crystal	space group	case	method	remark	result	experiment
(1 1 0)-oriented Fe<sub>2</sub>CoNi surface	Pmmm	8.1-Å-thick slab	vdW-DF2	-	WF 4.8 eV	-
MgZn<sub>2</sub>S<sub>2</sub>Te	Imm2	-	TASK	-	CBM effective mass 0.26 m0	-
RhGe<sub>4</sub>	P3<sub>1</sub>21	-	HISS	-	computed band gap E<sub>g</sub> 0.0 eV	band gap = 0 eV (hexagonal, a metal, no gap)
(0 1 0)-oriented Pb<sub>3</sub>SnS<sub>4</sub> surface	P2<sub>1</sub>/m	10.3-Å-thick slab	DFT-PBEsol	-	ionization potential (IP) 4.3 eV	-
GdCuO2	P63/mmc	In substituting for Gd, 1 in 8	DFT-r2SCAN	-	total spin magnetic moment of the cell 49 μ_B; maximum atom-resolved spin moment 6.913 μ_B	-
(1 0 0)-oriented Ca<sub>3</sub>Mg<sub>2</sub>In<sub>2</sub> surface	Immm	9.3-Å-thick slab	HSE12s	-	WF 2.8 eV	-
Hf2TiSe4Te2	C2/m	Sb substituting for Hf, 1 in 6	r2SCAN+D3(BJ)	-	a-axis lattice constant 14.62 Å; unit cell dimension b 3.763 Å; cell length c 9.086 Å; ⟨d<sub>NN</sub>⟩ (dopant site, 6-fold coordination) 2.854 Å; lattice volume change on a per-atom basis 1.391 %	-
(11-20)-oriented ZnBi<sub>2</sub>O<sub>6</sub> surface	P-31m	10.9-Å-thick slab	DFT-HSE06	-	computed smallest direct gap 2.055 eV	ZnBi2O6 (P42/mnm): band gap = 1.8 eV (approximate, n-type conducting)
ErH3O3	P63/m	(0001) surface, 5.2 Å film	DFT-PBEsol	not the ground state; doubtful: the run may have ended in a false, metastable or unconverged electronic or spin state	EA 4.4 eV	-
HfMnPd<sub>14</sub>	P4/mmm	neutral palladium monovacancy (VPd) (site 1 of 5), 32-atom supercell, referenced to the pure elements	DFT-r2SCAN	doubtful: it includes the strain energy of another functional's geometry	E<sub>form</sub> 1.3 eV	-
Ca<sub>3</sub>MgHg<sub>4</sub>As<sub>4</sub>	P1	-	HISS+SOC	-	computed band gap E<sub>g</sub> 0.5 eV	-
Sc<sub>2</sub>SbTe	P4/mmm	-	DFT-PBEsol	-	elastic-constant Debye temperature T<sub>D</sub> 300.1 K	-
InGaAl2P4	Amm2	Pb substituting for In, 1 in 4	DFT-r2SCAN	-	substitution energy E<sub>sub</sub> 2.0 eV	-
Pu<sub>2</sub>Ni<sub>2</sub>Sn	P4/mbm	-	DFT-r2SCAN	not the ground state	net spin moment 2.0 Bohr magnetons per atom	-
PbSnS2	C2/m	-	DFT-r2SCAN	-	formation enthalpy -0.5 eV/atom	-
GaAl<sub>3</sub>N<sub>4</sub>	Cc	neutral aluminum monovacancy (VAl) (site 2 of 3), 32-atom supercell, referenced to the pure elements	PET-OMat-S (machine-learned potential)	-	E<sub>form</sub> 8.8 eV	-